We ran HSE06+D3(BJ) on Ca2PbBr6 (C2/m) (+1.2% biaxial strain in the (001) plane) and found that its computed band gap is 4.20 eV.